Computed values

Compound & Symmetry & Functional & Remark & Formation energy [eV per atom] & experiment \\
\hline
hafnium zirconium titanium silicide (HfZr2TiSi4) & #25 & PET-OMat-S (machine-learned potential) & - & -0.52 & - \\
ZrHf2C3 & P-3m1 & SevenNet-0 (machine-learned potential) & - & -0.96 & - \\
scandium gallium nitride (Sc4GaN5) & #12 & GGA-PBEsol & - & -1.65 & - \\
WMn3P2As2 & #6 & GGA-PBEsol & - & -0.41 & - \\
nickel tantalum oxide (Ni3Ta2O8) & #2 & PBE+U & - & -2.39 & - \\
zirconium disilicide & #225 & GGA-PBE & - & 0.21 & ZrSi2 (orthorhombic, Cmcm): formation enthalpy = -159.5 kJ/mol \\
copper gallium ditelluride & #123 & GGA-PBE & - & -0.03 & CuGaTe2 (I-42d): formation enthalpy = -168.2 kJ/mol \\
indium gallium aluminum nitride (InGaAlN3) & #9 & vdW-DF2 & - & -0.78 & - \\
TeSnO4 & #65 & GGA-PBEsol & - & -1.31 & - \\
intermetallic Sr3Ca3Au2Hg2 & #38 & GGA-PBE & doubtful: it includes the strain energy of another functional's geometry & -0.56 & - \\
Sc2Pd3Al3 & P-4m2 & GGA-PBEsol & - & -0.69 & - \\
AgTlB4C4 & P2/m & GGA-PBE & - & 0.30 & - \\
potassium molybdenum sulfide (KMoS2) & #2 & SCAN & doubtful: it includes the strain energy of another functional's geometry & -1.01 & - \\
Rb3HI2 & P4/mmm & r2SCAN+D3(BJ) & doubtful: it includes the strain energy of another functional's geometry & -1.26 & - \\
silver zinc indium sulfide (AgZn2InS4) & #121 & GGA-PBE & doubtful: it includes the strain energy of another functional's geometry & -0.59 & - \\
Sn2GeSiO8 & #82 & GGA-PBEsol & - & -1.92 & - \\
cubic Laves phase Rh2Sr & - & RPBE & - & -0.30 & - \\
CsCl-type thorium monoantimonide & - & PET-OMat-S (machine-learned potential) & - & -0.80 & - \\
ZrO2 & P42/nmc & r2SCAN+rVV10 & - & -3.79 & ZrO2 (baddeleyite, P21/c): formation enthalpy = -1097.5 kJ/mol (298 K) \\
intermetallic AuAg7InBi & #6 & PBEsol+D3(BJ) & doubtful: it includes the strain energy of another functional's geometry & 0.06 & - \\
cesium chromium fluoride (CsCrF4) & #189 & PBE+U & - & -3.11 & - \\
HfWO5 & Pm & GGA-PBEsol & - & -2.67 & - \\
tantalum tungsten molybdenum sulfide (TaW2MoS8) & #25 & LAK & doubtful: it includes the strain energy of another functional's geometry & -0.94 & - \\
In2GaAlO4 & P312 & MACE-MPA-0 (machine-learned potential) & - & -1.86 & - \\
In3Al3P4As2 & Cm & PET-OMat-S+D3(BJ) (machine-learned potential) & - & -0.33 & - \\
zinc metasilicate & #12 & WC & - & -2.28 & ZnSiO3 (phase not stated): formation enthalpy = -306.95 kcal/mol (298 K) \\
manganese chromium phosphide (MnCrP2) & #164 & GGA-PBE & - & -0.51 & - \\
HgSiO3 & #155 & r2SCAN meta-GGA & - & -1.57 & - \\
zirconium titanium hafnium silicide (Zr2Ti2Hf3Si5) & #5 & PET-OMat-S (machine-learned potential) & - & -0.42 & - \\
SnGeSe2 & #31 & PET-MAD-S 1.6 (machine-learned potential) & doubtful: it includes the strain energy of another functional's geometry & -0.30 & - \\
In6PAs2Sb3 & #8 & r2SCAN+rVV10 & doubtful: it includes the strain energy of another functional's geometry & -0.06 & - \\
SiSI2 & #12 & GGA-PBE & doubtful: it includes the strain energy of another functional's geometry & -0.03 & - \\